DFT results

formula & space group & method & enthalpy of formation [eV per atom] \\
\hline
Ca2P & I41/amd & r²SCAN & -0.99 \\